Calculated properties

Calculations on KTl2SnBr6 (space group P2_1/c, #14) with r2SCAN+rVV10 yield an electrons per atom (filled shells, K 3p) of 6.0, a band centre from the valence band top (filled shells, K 3p) of -13.35 eV, an electrons per atom (filled shells, Tl 6s) of 2.0, a band centre from the valence band top (filled shells, Tl 6s) of -4.34 eV, an electrons per atom (filled shells, Tl 6p) of 0.8 and an electrons per atom (filled shells, Sn 5s) of 1.6.
Calculations on C16H18ClNO2S (space group P-1, #2) with r2SCAN+rVV10 yield an electrons per atom (filled shells, N 2p) of 3.8, a band centre from the valence band top (filled shells, N 2p) of -5.26 eV, an electrons per atom (filled shells, S 3p) of 2.7, a band centre from the valence band top (filled shells, S 3p) of -4.93 eV, an electrons per atom (filled shells, Cl 3p) of 5.1 and a band centre from the valence band top (filled shells, Cl 3p) of -2.98 eV.
Calculations on Ba11Cd6Sb12 (space group C2/m, #12) with r2SCAN+rVV10 yield an electrons per atom (filled shells, Ba 5p) of 6.0, a band centre from the valence band top (filled shells, Ba 5p) of -13.67 eV, an electrons per atom (filled shells, Cd 4d) of 10, a band centre from the valence band top (filled shells, Cd 4d) of -9.05 eV, an electrons per atom (filled shells, Sb 5s) of 1.8 and a band centre from the valence band top (filled shells, Sb 5s) of -8.58 eV.
With r2SCAN+rVV10, we obtain for La3Ge2S8I (space group C2/c, #15) an electrons per atom (filled shells, S 3p) of 4.6, a band centre from the valence band top (filled shells, S 3p) of -2.16 eV, an electrons per atom (filled shells, I 5p) of 5.3 and a band centre from the valence band top (filled shells, I 5p) of -1.24 eV.
Calculations on Sr2Au6GaSn (space group Pmmn) with r2SCAN yield an electrons per atom (filled shells, Sn 5s) of 1.6, a band centre from the Fermi level (filled shells, Sn 5s) of -7.67 eV, an electrons per atom (filled shells, Sn 5p) of 3.3 and a band centre from the Fermi level (filled shells, Sn 5p) of -3.01 eV.
With r2SCAN+U, we obtain for Fe2(SeO4)3 (space group R-3, #148) an electrons per atom (filled shells, Fe 3d) of 5.6, a band centre from the valence band top (filled shells, Fe 3d) of -5.58 eV, an electrons per atom (filled shells, Se 4p) of 1.4, a band centre from the valence band top (filled shells, Se 4p) of -5.43 eV, an electrons per atom (filled shells, O 2p) of 4.9 and a band centre from the valence band top (filled shells, O 2p) of -2.32 eV.
Calculations on Sc3CoRu2Ga3 (space group P-62m, #189) with r2SCAN yield an electrons per atom (filled shells, Ga 4s) of 1.2, a band centre from the Fermi level (filled shells, Ga 4s) of -6.64 eV, an electrons per atom (filled shells, Ga 4p) of 2.3 and a band centre from the Fermi level (filled shells, Ga 4p) of -2.89 eV.
Calculations on RbCaSb (space group P4/nmm, #129) with r2SCAN+rVV10 yield an electrons per atom (filled shells, Rb 4p) of 6.0, a band centre from the valence band top (filled shells, Rb 4p) of -11.55 eV, an electrons per atom (filled shells, Sb 5s) of 1.8, a band centre from the valence band top (filled shells, Sb 5s) of -7.43 eV, an electrons per atom (filled shells, Sb 5p) of 4.9 and a band centre from the valence band top (filled shells, Sb 5p) of -0.51 eV.
With r2SCAN, we obtain for Pd3Zn2Si (space group Cmmm) an electrons per atom (filled shells, Pd 4d) of 9.4, a band centre from the Fermi level (filled shells, Pd 4d) of -3.83 eV, an electrons per atom (filled shells, Zn 3d) of 10, a band centre from the Fermi level (filled shells, Zn 3d) of -7.70 eV, an electrons per atom (filled shells, Si 3p) of 3.0 and a band centre from the Fermi level (filled shells, Si 3p) of -4.73 eV.
Calculations on Ni2RhSb (space group P4/mmm, #123) with r2SCAN yield an electrons per atom (filled shells, Sb 5p) of 3.3 and a band centre from the Fermi level (filled shells, Sb 5p) of -5.37 eV.
Calculations on Sc4Al3Sn (space group Pmm2, #25) with r2SCAN yield an electrons per atom (filled shells, Sn 5p) of 3.2 and a band centre from the Fermi level (filled shells, Sn 5p) of -2.69 eV.
With r2SCAN, we obtain for Sr2Rh4PdSb3 (space group P-4m2, #115) an electrons per atom (filled shells, Sb 5p) of 3.5 and a band centre from the Fermi level (filled shells, Sb 5p) of -3.84 eV.
With r2SCAN, we obtain for WMoRuRh (space group Pmmm) an electrons per atom (filled shells, Rh 4d) of 8.1 and a band centre from the Fermi level (filled shells, Rh 4d) of -3.17 eV.
With r2SCAN+rVV10, we obtain for Gd5Bi3 (space group Pnma, #62) an electrons per atom (filled shells, Bi 6p) of 3.7 and a band centre from the Fermi level (filled shells, Bi 6p) of -2.79 eV.
With r2SCAN, we obtain for AgRhSe2 (space group R-3m, #166) an electrons per atom (filled shells, Ag 4d) of 9.8, a band centre from the valence band top (filled shells, Ag 4d) of -3.92 eV, an electrons per atom (filled shells, Rh 4d) of 8.0, a band centre from the valence band top (filled shells, Rh 4d) of -2.44 eV, an electrons per atom (filled shells, Se 4p) of 4.4 and a band centre from the valence band top (filled shells, Se 4p) of -3.41 eV.
Calculations on C8H7Br2NO (space group P2_1/c, #14) with r2SCAN+rVV10 yield an electrons per atom (filled shells, C 2p) of 2.6, a band centre from the valence band top (filled shells, C 2p) of -5.64 eV, an electrons per atom (filled shells, H 1s) of 0.6, a band centre from the valence band top (filled shells, H 1s) of -6.50 eV, an electrons per atom (filled shells, O 2p) of 4.6 and a band centre from the valence band top (filled shells, O 2p) of -4.19 eV.
With r2SCAN+rVV10, we obtain for RaPb2S3 (space group Immm, #71) an electrons per atom (filled shells, Pb 6s) of 2.0, a band centre from the valence band top (filled shells, Pb 6s) of -6.99 eV, an electrons per atom (filled shells, Pb 6p) of 1.6, an electrons per atom (filled shells, S 3p) of 4.9 and a band centre from the valence band top (filled shells, S 3p) of -1.84 eV.
Calculations on BaRh2AsP (space group Cmcm, #63) with r2SCAN yield an electrons per atom (filled shells, Ba 5p) of 6.0, a band centre from the Fermi level (filled shells, Ba 5p) of -14.23 eV, an electrons per atom (filled shells, Rh 4d) of 8.3, a band centre from the Fermi level (filled shells, Rh 4d) of -3.61 eV, an electrons per atom (filled shells, As 4s) of 1.7 and a band centre from the Fermi level (filled shells, As 4s) of -11.88 eV.
Calculations on C28H20Cl6N4 (space group P-1, #2) with r2SCAN+rVV10 yield an electrons per atom (filled shells, Cl 3p) of 5.1 and a band centre from the valence band top (filled shells, Cl 3p) of -3.72 eV.
With r2SCAN+rVV10, we obtain for alpha-HgS an electrons per atom (filled shells, Hg 5d) of 9.9, a band centre from the valence band top (filled shells, Hg 5d) of -6.37 eV, an electrons per atom (filled shells, S 3p) of 5.0 and a band centre from the valence band top (filled shells, S 3p) of -2.39 eV.
Calculations on Y2ScRh5Si2 (space group P4/mbm) with r2SCAN yield an electrons per atom (filled shells, Y 4d) of 2.0, a band centre from the Fermi level (filled shells, Y 4d) of -2.95 eV, an electrons per atom (filled shells, Sc 3d) of 1.7, a band centre from the Fermi level (filled shells, Sc 3d) of -2.14 eV, an electrons per atom (filled shells, Rh 4d) of 8.4 and a band centre from the Fermi level (filled shells, Rh 4d) of -2.99 eV.
Calculations on BaGa2Sn2 (space group I4/mmm) with r2SCAN yield an electrons per atom (filled shells, Sn 5s) of 1.3, a band centre from the Fermi level (filled shells, Sn 5s) of -7.90 eV, an electrons per atom (filled shells, Sn 5p) of 2.8 and a band centre from the Fermi level (filled shells, Sn 5p) of -3.37 eV.
With r2SCAN+U, we obtain for KPuO2(CO3) (space group P6_3/mmc, #194) an electrons per atom (filled shells, C 2p) of 1.4, a band centre from the valence band top (filled shells, C 2p) of -6.90 eV, an electrons per atom (filled shells, O 2p) of 4.5 and a band centre from the valence band top (filled shells, O 2p) of -3.55 eV.
With r2SCAN+rVV10, we obtain for Cs5SbO (space group Immm, #71) an electrons per atom (filled shells, Cs 5p) of 5.9, a band centre from the valence band top (filled shells, Cs 5p) of -9.97 eV, an electrons per atom (filled shells, Sb 5s) of 1.8, a band centre from the valence band top (filled shells, Sb 5s) of -7.21 eV, an electrons per atom (filled shells, Sb 5p) of 4.7 and a band centre from the valence band top (filled shells, Sb 5p) of -0.43 eV.
Calculations on CsAg2Br2F (space group P2_1/m, #11) with r2SCAN+rVV10 yield an electrons per atom (filled shells, F 2p) of 5.7 and a band centre from the valence band top (filled shells, F 2p) of -3.66 eV.
With r2SCAN+U, we obtain for Fe3(BO3)F3 (space group P6_3/m, #176) an electrons per atom (filled shells, F 2p) of 5.7 and a band centre from the valence band top (filled shells, F 2p) of -5.48 eV.
With r2SCAN, we obtain for MgTiCu4In2 (space group P4/mmm, #123) an electrons per atom (filled shells, Ti 3d) of 3.0, a band centre from the Fermi level (filled shells, Ti 3d) of -1.74 eV, an electrons per atom (filled shells, Cu 3d) of 9.7, a band centre from the Fermi level (filled shells, Cu 3d) of -3.51 eV, an electrons per atom (filled shells, In 5s) of 1.3 and a band centre from the Fermi level (filled shells, In 5s) of -6.66 eV.
Calculations on RbWF6 (space group P-1, #2) with r2SCAN+U yield an electrons per atom (filled shells, Rb 4p) of 6.0, a band centre from the valence band top (filled shells, Rb 4p) of -9.50 eV, an electrons per atom (filled shells, W 5d) of 2.9, a band centre from the valence band top (filled shells, W 5d) of -5.85 eV, an electrons per atom (filled shells, F 2p) of 5.5 and a band centre from the valence band top (filled shells, F 2p) of -5.08 eV.
Calculations on Cs2RbIrBr6 (space group Fm-3m, #225) with r2SCAN+rVV10 yield an electrons per atom (filled shells, Br 4p) of 5.5 and a band centre from the valence band top (filled shells, Br 4p) of -2.29 eV.
With r2SCAN+rVV10, we obtain for LaSnOTe2 (space group P4/nmm, #129) an electrons per atom (filled shells, La 5d) of 1.4, a band centre from the Fermi level (filled shells, La 5d) of -3.32 eV, an electrons per atom (filled shells, La 4f) of 0.2, a band centre from the Fermi level (filled shells, La 4f) of -2.48 eV, an electrons per atom (filled shells, Sn 5s) of 1.6 and a band centre from the Fermi level (filled shells, Sn 5s) of -7.01 eV.
Calculations on V(PO4)(OH) (space group P-1) with r2SCAN+U yield an electrons per atom (filled shells, O 2p) of 5.0 and a band centre from the valence band top (filled shells, O 2p) of -3.88 eV.
Calculations on BaIr3Ge2 (space group P6/mmm, #191) with r2SCAN yield an electrons per atom (filled shells, Ge 4p) of 2.9 and a band centre from the Fermi level (filled shells, Ge 4p) of -4.37 eV.